Computed values

crystal	symmetry	system	measured	functional	result
SnGe2SeTe2	P3m1	(11-20) face, 6.3 Å film	-	PET-OMAD-S (machine-learned potential)	E_surf 0.5 J/m²
InAl3	Pmmm	(110) surface, 4.8 Å film	-	PET-OMat-S (machine-learned potential)	E_surf 0.6 J/m²
Sn5SiGe6	P31m	C_Ge (site 1 of 3), 1 in 18	-	r2SCAN+D3(BJ)	calculated highest occupied to lowest unoccupied eigenvalue gap 0.000 eV
C15 Laves phase TaV2	-	Sn_Ta, 1 in 8	-	PBEsol	density of states within about 0.4 eV of the Fermi energy 1.146 states/eV per atom
Mg2PtO4	Imma	Ag_Mg (4-fold site), 1 in 8	-	SevenNet-l3i5 (machine-learned potential)	energy of substitution 5.5 eV
CdZnSSe	P3m1	(11-20) surface, 4.1 Å film	-	PBE	E_surf 0.2 J/m²
CaMg2Sb2	P-3m1	(0001) face, 7.6 Å film	-	HSE06@PBE	calculated bandgap energy 2.2 eV
silver (Ag)	Fm-3m	(111) face, 7.2 Å film	bulk Ag (Fm-3m): band gap 0 eV (a metal, no gap)	r2SCAN+rVV10	calculated bandgap energy 0.0 eV